Simulation summary

Compound, Space group, Case, Functional, Remark, Result
hexagonal Ba2CuAgSb2, "P-6m2, No. 187", +2% axial strain along [11-20] at fixed cross-section, r2SCAN meta-GGA, doubtful: the gap is so narrow that the bands may be crossed or inverted, theoretical smallest direct gap 0.533 eV
rhombohedral In4Al3As6Sb, "R3m, No. 160", -, HSE06 hybrid DFT, -, theoretical smallest direct gap 0.840 eV
orthorhombic ZrV2C2, "Immm, No. 71", -, RPA@r2SCAN, -, formation energy -0.7 eV/atom
Ti5Cu7, P-3m1, -, SevenNet-l3i5 (machine-learned potential), -, bulk modulus 146 GPa
cubic SrFe7O12, "Im-3, No. 204", -, AM05, -, net magnetic moment 0.7 μB/atom
ScSiGeTaO8, I-4m2, -, DFT (PBEsol), -, mean electron effective mass 1.81 m_e
rhombohedral americium phosphide, "R-3m, No. 166", -, HSE06 hybrid DFT, not the ground state, net magnetic moment 0.0 μB/atom
cubic PdCd, "Pm-3m, No. 221", in the PdIn lattice, r2SCAN meta-GGA, -, density of states within about 0.2 eV of the Fermi level 0.390 states/eV per atom
triclinic La2TaNbO8, "P-1, No. 2", -, MS-PBEl, doubtful: it includes the strain energy of another functional's geometry, formation energy -3.2 eV/atom
trigonal CaGeF6, "P-31c, No. 163", -, HSE06 hybrid DFT, -, theoretical smallest direct gap 8.851 eV; median energy of the optical transitions 17.08 eV
NbNiSi3, Cmmm, -, HISS, -, theoretical band gap 0.0 eV
AgGaSe2O8, C2/m, "+3.6% uniaxial strain along [001], other dimensions held", HSE12s, -, theoretical smallest direct gap 4.030 eV